- Sr₂Ag₂NiO₂Se₂ (space group I4/mmm), neutral missing Ag atom, supercell of 36 atoms: DFT (PBEsol) average outward displacement of the defect's nearest neighbors -0.111 Å, max. displacement of host atoms 0.194 Å